Simulation summary

Calculations on O8PSr3V (space group R3m, rhombohedral) (pressure: 10 GPa) with DFT-HSE06 yield a lattice constant a of 5.324 Å, a lattice constant c of 19.59 Å, a density of 4.898 g/cm³, a mean distance to the nearest neighbour of 1.792 Å, a shortest distance from V to its first shell of neighbours of 1.661 Å and a longest distance from V to its first shell of neighbours of 1.676 Å.